DFT results

AuMnSb (F-43m) was studied in r2SCAN meta-GGA, where its lightness (L*) equals 75, its CIELAB red-green coordinate a* equals 0.00, its b* (CIELAB color) equals -2 and its C* (CIELAB color) equals 2. ScCuTlS3 (P2_1/m) was studied in r2SCAN meta-GGA, where its lightness (L*) equals 53, its CIELAB red-green coordinate a* equals 7, its b* (CIELAB color) equals -10 and its C* (CIELAB color) equals 12.